Simulation summary

| Formula | Symmetry | Case | Method | Remark | Result | measured |
|---|---|---|---|---|---|---|
| free-standing (112) slab of tetragonal (P42/nmc) Hf₀.₅Zr₀.₅O₂ with 7 cation layers | - | indexed on a 3.6 × 3.6 × 5.2 Å cell, Hf and Zr in alternate planes, bare | r²SCAN on r²SCAN+rVV10 geometries | not checked against measurements; it may have no barrier to the lower form; only metastable | surface energy (mean of both faces) 1.65 J/m²; magnitude of the difference between its faces' vacuum levels 0.13 eV | - |
| W | Im-3m | (855) facet, unreconstructed, vicinal to (211) | PBEsol | not checked against measurements | surface energy 3.92 J/m² | W (Im-3m): mean surface energy 2.8 J/m² (crystal-vapor) |
| Co | P6₃/mmc | (20-21) facet, unreconstructed, terrace ending in a close pair of planes, vicinal to (10-10), second lowest-energy edge termination in PBEsol, whose least coordinated atom is Co with 6 neighbours | r²SCAN+rVV10 on rescaled PBEsol geometries | not checked against measurements | surface energy 3.08 J/m² | Co (Fm-3m): mean surface energy 2.282 J/m² (high temperature, near melting point) |
| freestanding ZrO₂ membrane with (001) faces and 6 cation layers, derived from the antipolar orthorhombic Pbca polymorph | - | indexed on a 10.1 × 5.3 × 5.1 Å cell, at -1.5% biaxial strain, bare | PBEsol on r²SCAN+rVV10 geometries | not checked against measurements; it may have no barrier to the lower form; only metastable | surface energy (mean of both faces, relative to the equally strained crystal) 1.70 J/m²; energy relative to the bulk monoclinic (P21/c) phase without strain 510.2 meV per cation; magnitude of the difference between its faces' vacuum levels 0.00 eV | - |
| freestanding HfO₂ membrane with (210) faces and 8 cation layers, derived from the antipolar orthorhombic Pbca polymorph | - | indexed on a 10.0 × 5.2 × 5.0 Å cell, with 6 H2O taken up on each face per 73 Å² cell | one-shot HSE06 on r²SCAN+rVV10 orbitals and geometries | the same calculation in r2SCAN+rVV10 missed its lab check | surface energy (mean of both faces, relative to the crystal and free H2O at 0 K) -0.23 J/m²; energy change from the bare film (per H2O taken up, negative if favorable) -1.422 eV | - |
| substrate-free film of 6 cation layers cut parallel to (001) from crystalline TiO₂ of the α-PbO₂ structure type (Pbcn) | - | indexed on a 4.5 × 5.5 × 4.9 Å cell, 2×1 cell, with 3 H2O taken up on each face per 50 Å² cell | one-shot HSE06 on r²SCAN+rVV10 orbitals and geometries | the same calculation in r2SCAN+rVV10 missed its lab check | surface energy (mean of both faces, relative to the crystal and free H2O at 0 K) 0.09 J/m²; energy change from the bare film (per H2O taken up, negative if favorable) -1.106 eV | - |
| Ir | Fm-3m | (11 9 -1) free surface, unreconstructed, vicinal to (110) | r²SCAN+rVV10 on rescaled PBEsol geometries | not checked against measurements | surface energy 3.57 J/m² | - |
| free-standing β-Ga₂O₃ (-201) slab (C2/m phase) with 6 cation layers | - | indexed on a 12.2 × 3.0 × 5.8 Å cell, 2×1 cell, with 2 × (O added as a peroxide) on each face per 45 Å² cell | LDA on r²SCAN+rVV10 geometries | not checked against measurements | surface energy (mean of both faces, relative to the crystal and free O2 at 0 K) 2.03 J/m²; energy relative to the bulk β (C2/m) phase and free O2 at 0 K 474.4 meV per cation; energy change from the bare film (per O added as a peroxide, taking up O2, negative if favorable) 1.342 eV; magnitude of the difference between its faces' vacuum levels 0.00 eV | - |
| Ni | Fm-3m | (701) facet, unreconstructed, vicinal to (100) | LDA on rescaled PBEsol geometries | not checked against measurements | surface energy 2.99 J/m² | Ni (Fm-3m): mean surface energy 1.9 J/m² (solid-vapour, near melting point) |